Q: What does HSE06 give for Ni₈Sn₃ intermetallic (No. 12)?
A: The density of states within about 0.4 eV of the Fermi energy is 0.445 states/eV per atom.

Q: What does MS-PBEl give for ZnHg3P8 (C2/m) (+0.75% biaxial strain in the (100) plane) (remark: doubtful: a label or description may not fit the structure that was computed)?
A: The density of states within about 0.4 eV of the Fermi energy is 0.157 states/eV per atom.

Task: estimate the r²SCAN result for Hf₄PtSe₆Te₄ (No. 156).
Answer: density of states within about 0.4 eV of the Fermi energy 0.154 states/eV per atom

Task: estimate the SG4 result for CoPtNi₂Si₄ (cobalt platinum nickel silicide) (No. 38) (Amm2 order with 50% unlike pairs).
Answer: density of states within about 0.4 eV of the Fermi energy 0.368 states/eV per atom and energy relative to the I4mm ordering with 100% unlike pairs -18.73 meV atom⁻¹